Calculated properties

We ran HISS on CoAl (P213) and found that its calculated Eg (direct) is 0.743 eV.
We ran LAK on tetragonal Pb₄GeS₃Se₂ (I4mm) (using the Pb₄SnS₃Se₂ cell parameters) and found that its calculated Eg (direct) is 1.088 eV.
When rhombohedral Ge₂Bi₂STe₄ (R3m) is calculated with HSE06 hybrid DFT, the calculated Eg (direct) is 1.203 eV.
When monoclinic InGaBP₃ (Cm) is calculated with r2SCAN+rVV10, the calculated Eg (direct) is 0.974 eV.
When LiBeSb (P63mc) is calculated with DFT (PBEsol), the calculated Eg (direct) is 1.199 eV.
We ran HSE06 hybrid DFT on Cu2HgTiSSe3 (Cm) and found that its calculated Eg (direct) is 1.237 eV and its hole effective mass mh* harmonically averaged over directions is 0.640 m_e.
When Cd2GeSe4 (I-42m) (+0.8% biaxial strain in the (001) plane) is calculated with DFT-LDA, the calculated Eg (direct) is 1.203 eV.
When rhombohedral CdZn₄S₃Te₂ (R3m) (pressurized to 1 GPa) is calculated with HSE12s, the calculated Eg (direct) is 1.355 eV.
When monoclinic CaCdZnO₃ (P2₁/m) is calculated with HSEsol, the calculated Eg (direct) is 2.838 eV.
We ran DFT (PBEsol) on tetragonal Cs₅AgCl₄ (I4/mmm) (ε_[001] = -0.8%, uniaxial) and found that its calculated Eg (direct) is 1.369 eV.
When tetragonal Mg₂Cd₃Se₅ (I-4m2) is calculated with HSE12, the calculated Eg (direct) is 2.565 eV.
We ran HSE06 hybrid DFT on RbAgSe (P63/mmc) (on the lattice of RbAgS) and found that its calculated Eg (direct) is 1.131 eV.